Calculated properties

Calculations on Pd4Au (R-3m) with HSE06 hybrid DFT yield a formation energy from the elements of -0.03 eV atom⁻¹.
With HSE06 hybrid DFT, we obtain for NaIF6 (R-3m) (remark: doubtful: it includes the strain energy of another functional's geometry) a formation energy from the elements of -1.75 eV atom⁻¹.